DFT results

PBEsol run on MgZrTiO5 (space group Cmc2_1) finished: static dielectric constant ε0 = 21.5
r2SCAN+D3(BJ)-ATM run on NbOClBr2 (space group C2) finished: static dielectric constant ε0 = 6.7